Simulation summary

We ran DFT-r2SCAN on hexagonal La₄BaSi₃O₁₃ [#173] and found that its energy release (−ΔE) for reaction with water ice is 0.04 eV per molecule and its first-step gravimetric water uptake from ice, relative to the starting solid is 5.5 %. We ran DFT-r2SCAN on Ra2SiO4 [Pnma] and found that its energy release (−ΔE) for reaction with water ice is 0.07 eV per molecule and its first-step gravimetric water uptake from ice, relative to the starting solid is 13.2 %. When trigonal SrRa₃Si₂O₈ [#164] is calculated with DFT-r2SCAN (remark: the crystal is unstable), the energy release (−ΔE) for reaction with water ice is 0.14 eV per molecule.